At the rev-vdW-DF2//r2SCAN+rVV10 level, the reaction O-H* + WF6 → O-WF5* + HF (first ligand exchange) on amorphous Al2O3 with 7.2 OH per nm² (1.11 nm² cell) (remark: not checked against measurements; one patch of a glass that a learned potential made) shows a reaction energy at the most stable site found, from separated reactants to separated products of -0.92 eV.